DFT results

AsBiSe3 [R3m], at 1 GPa by r2SCAN+D3(BJ) (remark: without LO-TO splitting) -> highest Γ-point phonon frequency 223 cm⁻¹
Ge4SiSn3 [Cm], uniaxial [001] strain of +3% by r2SCAN meta-GGA -> lattice constant a 14.07 Å, b lattice parameter 4.184 Å, unit-cell edge length c 7.567 Å, volumetric mass density 5.104 g/cm3, average nearest-neighbor distance 2.546 Å, minimum distance from Ge to its nearest neighbors 2.474 Å
Cd2SSe2TeZn2 [Amm2] by r2SCAN meta-GGA -> m_e* 0.12 m_0
CoIrNbRu [Pmmm], at 4.5 GPa by PET-OMat-S (machine-learned potential) -> lowest Γ-point phonon frequency excluding acoustic modes (imaginary reported as negative) 139.2 cm⁻¹
Au2RhSc [P4/mmm] by DFT (PBEsol) -> second-order elastic constant C33 248.0 GPa, second-order elastic constant C44 102.7 GPa, ν_H 0.325, longitudinal sound velocity v_l (polycrystalline) 4.403 km s⁻¹, v_t (polycrystal) 2.241 km s⁻¹, Debye temperature Θ_D from the average sound velocity 295.8 K
EuMg2Ag [Cmcm] by PET-OMat-S (machine-learned potential) -> ΔH_f -0.24 eV/atom
Al5N2Sb3 [Imm2] by DFT (PBEsol) -> lowest Γ-point phonon frequency excluding acoustic modes (imaginary reported as negative) 60.78 cm⁻¹
CaSc2O4 [Cmcm] by G0W0+BSE -> binding energy E_bind of the lowest momentum-direct exciton 0.582 eV, refractive index n at 589 nm with electron-hole interaction 2.017
TeYZr [P4/nmm], keeping the ScZrTe lattice by HSE06 hybrid DFT -> DOS within ~0.2 eV of E_F 0.448 states/eV per atom
chalcopyrite As2CdSi [I-42d], shear strain of +1.5% between the [110] and [001] directions by r2SCAN+rVV10 -> strain-induced change in total energy 0.791 meV/atom, shear stress 0.712 GPa
Pb3CdSSe3 [Imm2], -1% biaxial strain in the (001) plane by rVV10 -> volume per atom 27.8 Å3/atom
t-O2Zr by HSE06 hybrid DFT -> computed direct gap E_g,dir 5.818 eV [lab value: O2Zr (tetragonal, P42/nmc): smallest direct gap = 5.87 eV (film, nanostructure, 5 nm layers in Al2O3 nanolaminate, Al2O3 absorption subtracted, optical transmission and reflection)]